ωB97X-D3(BJ) gives the transition state of the gas-phase ligand exchange Ir(acac)(cod) + AlCl3 → Ir(cod)Cl + Al(acac)Cl2 (singlet path, step 2 of 2; acac: acetylacetonate, cod: 1,5-cyclooctadiene) a d(Ir–O) for the bond broken by the reaction of 2.25 Å, a Mayer bond order of the reaction's scissile Ir–O bond of 0.11, a d(Al–Cl) for the bond broken by the reaction of 2.43 Å, a Mayer bond order of the reaction's scissile Al–Cl bond of 0.56, a r_Ir–Cl (bond formed during the reaction) of 2.38 Å and a Mayer bond order (MBO) of the Ir–Cl bond created during the reaction of 0.53. ωB97X-D3(BJ) gives the product complex of the gas-phase ligand exchange Ir(hfac)(CO)2 + Zn(C2H5)2 → Ir(C2H5)(CO)2 + Zn(C2H5)(hfac) (singlet; hfac: hexafluoroacetylacetonate) a d(Ir–O) for the bond broken by the reaction of 2.07 Å, a Mayer bond order of the reaction's scissile Ir–O bond of 0.37, a d(Zn–C) for the bond broken by the reaction of 3.16 Å, a Mayer bond order of the reaction's scissile Zn–C bond of 0.04, a r_Ir–C (bond formed during the reaction) of 2.11 Å and a Mayer bond order (MBO) of the Ir–C bond created during the reaction of 0.87. ωB97X-D3(BJ) gives an intermediate of the gas-phase ligand exchange Ir(hfac)(CO)2 + Si2H6 → IrH(CO)2 + CF3C(O)CHC(CF3)OSiH2SiH3 (singlet, whose only reacting bonds are the old Ir-O and the new Ir-H; hfac: hexafluoroacetylacetonate) a d(Ir–O) for the bond broken by the reaction of 2.08 Å, a Mayer bond order of the reaction's scissile Ir–O bond of 0.63, a d(Si–H) for the bond broken by the reaction of 2.68 Å, a Mayer bond order of the reaction's scissile Si–H bond of 0.07, a r_Ir–H (bond formed during the reaction) of 1.61 Å and a Mayer bond order (MBO) of the Ir–H bond created during the reaction of 0.83. ωB97X-D3(BJ) predicts that an intermediate of the gas-phase ligand exchange Ir(acac)(cod) + SiH(CH3)3 → IrH(cod) + Si(CH3)3(OC(CH3)(CHC(CH3)(O))) (singlet, whose only reacting bonds are the old Ir-O and the new Ir-H; acac: acetylacetonate, cod: 1,5-cyclooctadiene) has a d(Ir–O) for the bond broken by the reaction of 2.07 Å, a Mayer bond order of the reaction's scissile Ir–O bond of 0.82, a d(Si–H) for the bond broken by the reaction of 2.64 Å, a Mayer bond order of the reaction's scissile Si–H bond of 0.07, a r_Ir–H (bond formed during the reaction) of 1.57 Å and a Mayer bond order (MBO) of the Ir–H bond created during the reaction of 0.87.